{"formula": "orthorhombic SnGeSe2", "sg": "Pmc2_1, #26", "xc": "HSE06@PBE", "calculated band gap [eV]": 1.15}